Calculated properties

GGA-PBEsol predicts that the (10-10) surface of wurtzite CdTe (space group P63mc) (16.2 Å film) (remark: doubtful: it includes the strain energy of another functional's geometry) has a surface energy γ of 0.2 J/m². GGA-PBE predicts that a (110) slab of tetrataenite (FeNi) (7.0 Å thick film) has a surface energy γ of 2.4 J/m². r²SCAN gives φ-AgIn₂ (101) (6.6 Å thick film) a workfunction of 4.1 eV. PBE0@PBE predicts that Ge₂N₂O (110) (space group Cmc2₁, #36) (9.8 Å thick film) has a CBM depth below vacuum of 3.6 eV.